Computed values

cubic copper [Fm-3m], Si solute atom at the (100) surface, substitutional Si on a top-layer Cu site at the step foot of unreconstructed vicinal (9 -1 1), 11.4 Å wide terraces, one Si every 7.6 Å along the [011] step direction | PBEsol | height relative to the unrelaxed step edge: -1.68 angstrom | lateral offset from the unrelaxed step edge toward the lower terrace: 1.33 angstrom | shortest Si-Cu interatomic distance: 2.41 angstrom